Computed values

| formula | symmetry | method | result |
|---|---|---|---|
| trigonal RbLiNb2Se4 (rubidium lithium niobium selenide) | P-3m1, No. 164 | HSE06 | complexity factor of the electrons in HSE06 10.6; electron mass in HSE06, in the lightest direction 0.61 mₑ; electron mass in HSE06, in the heaviest direction 1.78 mₑ; least vertical distance from the electrons' band to the next, near its edge, in HSE06 0.03 eV; assured complexity factor of the electrons in HSE06 9.3; assured density-of-states mass of the electrons in HSE06 3.23 mₑ |
| tetragonal Hf2Pt2InSb (hafnium platinum indium antimonide) | I-42d, No. 122 | r²SCAN | shear modulus 68 GPa; Young's modulus 177 GPa |